First-principles data

- LaYCr2O6 (space group R3): DFT (PBE) ΔHf -2.8 eV/atom
- YScN2 (space group No. 12): DFT (PBE) (remark: doubtful: it includes the strain energy of another functional's geometry) ΔHf -1.7 eV/atom
- Al2TeO6 (space group P-421m): PBEsol+D3 (remark: doubtful: it includes the strain energy of another functional's geometry) ΔHf -2.1 eV/atom
- YSc3AlN5 (space group R3m): MACE-MPA-0 (machine-learned potential) ΔHf -1.7 eV/atom